Simulation summary

We ran OFR2 on Ba2AgAuAs2 (space group P-6m2) and found that its enthalpy of formation is -0.95 eV/atom.
We ran HSE06 on Ni3Zn3Al (space group R-3m) (remark: without LO-TO splitting) and found that its highest optical phonon frequency at Γ is 323 cm-1.